{"formula": "YTiCu", "sg": "No. 129", "case": "same cell size and shape as YScCu", "xc": "r2SCAN+D3(BJ)", "electronic DOS in a window of about ±0.2 eV centered on the Fermi energy [states/eV per atom]": 0.756, "spin polarization ratio near the Fermi energy [%]": 30.68, "highest spin moment of any atom [μB]": 0.381}
{"formula": "Ge6SiC", "sg": "No. 160", "case": "uniaxial strain ε = -1% along [0001]", "xc": "r2SCAN+rVV10", "electronic DOS in a window of about ±0.2 eV centered on the Fermi energy [states/eV per atom]": 0.059, "elastic strain energy [meV per atom]": 1.179, "longitudinal stress in uniaxial tension (+) or compression (−) [GPa]": -1.950}
{"formula": "RhPt4Al5", "sg": "No. 123", "xc": "PBEsol", "electronic DOS in a window of about ±0.2 eV centered on the Fermi energy [states/eV per atom]": 0.399, "elastic stiffness c11 [GPa]": 201.1, "elastic stiffness c12 [GPa]": 215.2, "elastic stiffness c13 [GPa]": 196.5, "elastic stiffness c33 [GPa]": 210.1, "elastic stiffness c44 [GPa]": 92.02}
{"formula": "ZrTi3N4", "sg": "I4/mmm", "xc": "WC", "electronic DOS in a window of about ±0.2 eV centered on the Fermi energy [states/eV per atom]": 0.416}
{"formula": "MoTa2W3", "sg": "Amm2", "xc": "r2SCAN", "electronic DOS in a window of about ±0.2 eV centered on the Fermi energy [states/eV per atom]": 0.426, "Drude plasma energy ħω_p averaged over directions [eV]": 7.063, "bulk resistivity × MFP, directional mean [10⁻¹⁶ Ω m²]": 8.994}
{"formula": "Si2Al3", "sg": "No. 166", "xc": "HISS", "electronic DOS in a window of about ±0.2 eV centered on the Fermi energy [states/eV per atom]": 0.320}
{"formula": "MoRu", "sg": "No. 51", "case": "same cell size and shape as MoPt", "xc": "r2SCAN", "electronic DOS in a window of about ±0.2 eV centered on the Fermi energy [states/eV per atom]": 1.331}
{"formula": "Ba2Cd2In", "sg": "No. 71", "xc": "PBEsol", "electronic DOS in a window of about ±0.2 eV centered on the Fermi energy [states/eV per atom]": 0.812, "Hill shear modulus [GPa]": 13.29, "E_Hill [GPa]": 34.52, "Drude plasma energy ħω_p averaged over directions [eV]": 3.358, "bulk resistivity × MFP, directional mean [10⁻¹⁶ Ω m²]": 19.67, "Poisson's ratio (Hill)": 0.299}
{"formula": "PtNiCuAl3", "sg": "P4mm", "xc": "HSE06", "electronic DOS in a window of about ±0.2 eV centered on the Fermi energy [states/eV per atom]": 0.244}
{"formula": "Al4Se3S2", "sg": "No. 12", "xc": "PBEsol", "electronic DOS in a window of about ±0.2 eV centered on the Fermi energy [states/eV per atom]": 0.218, "Hill shear modulus [GPa]": 37.84, "E_Hill [GPa]": 94.85, "Poisson's ratio (Hill)": 0.253, "polycrystalline longitudinal sound velocity [km s⁻¹]": 5.410, "vt (polycrystal) [km s⁻¹]": 3.109}
{"formula": "Si7C", "sg": "No. 38", "case": "ε_biax = -3% in the (010) plane, all other strains zero", "xc": "HSE06", "electronic DOS in a window of about ±0.2 eV centered on the Fermi energy [states/eV per atom]": 0.059}
{"formula": "CuAl2", "sg": "No. 11", "xc": "HISS", "electronic DOS in a window of about ±0.2 eV centered on the Fermi energy [states/eV per atom]": 0.226}
{"formula": "HfZrSe2Te2", "sg": "Pm", "xc": "r2SCAN", "electronic DOS in a window of about ±0.2 eV centered on the Fermi energy [states/eV per atom]": 0.101}
{"formula": "CoGa2Al6", "sg": "No. 189", "xc": "SCAN", "electronic DOS in a window of about ±0.2 eV centered on the Fermi energy [states/eV per atom]": 0.258}
{"formula": "NiRh5", "sg": "P-6m2", "xc": "r2SCAN", "electronic DOS in a window of about ±0.2 eV centered on the Fermi energy [states/eV per atom]": 1.499, "spin polarization ratio near the Fermi energy [%]": 1.38, "highest spin moment of any atom [μB]": 0.979, "Drude plasma energy ħω_p averaged over directions [eV]": 6.421, "in-plane Drude plasma frequency [eV]": 6.958, "bare c-axis plasma frequency ωp,c [eV]": 5.185}
{"formula": "Hf2AuC", "sg": "R3m", "case": "on the lattice of Nb2AuC", "xc": "optPBE-vdW", "electronic DOS in a window of about ±0.2 eV centered on the Fermi energy [states/eV per atom]": 0.826, "mean carrier speed at the Fermi energy [10⁵ m/s]": 3.116}
{"formula": "WCo2Al3", "sg": "P4/mmm", "xc": "r2SCAN", "electronic DOS in a window of about ±0.2 eV centered on the Fermi energy [states/eV per atom]": 0.599}
{"formula": "ZrCu5", "sg": "No. 216", "xc": "r2SCAN+SOC", "electronic DOS in a window of about ±0.2 eV centered on the Fermi energy [states/eV per atom]": 0.532}
{"formula": "PdCu3", "sg": "No. 139", "xc": "HSE03", "electronic DOS in a window of about ±0.2 eV centered on the Fermi energy [states/eV per atom]": 0.248, "mean carrier speed at the Fermi energy [10⁵ m/s]": 10.45}
{"formula": "Si2CGe", "sg": "No. 115", "case": "pressure: 5 GPa", "xc": "vdW-DF-cx", "electronic DOS in a window of about ±0.2 eV centered on the Fermi energy [states/eV per atom]": 0.180, "mean carrier speed at the Fermi energy [10⁵ m/s]": 4.826}
{"formula": "CrCuTe4", "sg": "P2/m", "case": "on the lattice of CrAuTe4", "xc": "r2SCAN", "electronic DOS in a window of about ±0.2 eV centered on the Fermi energy [states/eV per atom]": 0.250, "spin polarization ratio near the Fermi energy [%]": -5.60, "highest spin moment of any atom [μB]": 3.284}
{"formula": "CrPt5", "sg": "No. 189", "xc": "HSE06", "remark": "not the ground state", "electronic DOS in a window of about ±0.2 eV centered on the Fermi energy [states/eV per atom]": 0.604, "spin polarization ratio near the Fermi energy [%]": 35.69, "highest spin moment of any atom [μB]": 3.495}
{"formula": "PtNiGeSi", "sg": "No. 25", "xc": "WC", "electronic DOS in a window of about ±0.2 eV centered on the Fermi energy [states/eV per atom]": 0.250, "mean carrier speed at the Fermi energy [10⁵ m/s]": 6.020}
{"formula": "D022 NbAl3", "sg": "I4/mmm", "case": "-1.5% uniaxial strain along [100]", "xc": "WC", "electronic DOS in a window of about ±0.2 eV centered on the Fermi energy [states/eV per atom]": 0.161, "mean carrier speed at the Fermi energy [10⁵ m/s]": 2.903, "elastic strain energy [meV per atom]": 2.418, "longitudinal stress in uniaxial tension (+) or compression (−) [GPa]": -3.315}